First-principles data

r2SCAN gives a substitutional gold impurity at the bismuth site in trirutile MgBi2O6 (substitution level 1/8) a lattice constant a of 4.809 Å, a lattice parameter c of 9.730 Å, a ⟨dNN⟩ (dopant site, 6-fold coordination) of 2.017 Å and an atomic volume change ΔΩ/Ω0 of -1.691 %. HSE06 gives a substitutional arsenic impurity at the nitrogen site (next to 1 Ge and 3 Sc) in Sc6ZnGeN8 (No. 111) (substitution level 1/16) a lattice constant a of 4.935 Å, a lattice parameter c of 9.350 Å, a ⟨dNN⟩ (dopant site, 4-fold coordination) of 2.459 Å and an atomic volume change ΔΩ/Ω0 of 3.971 %.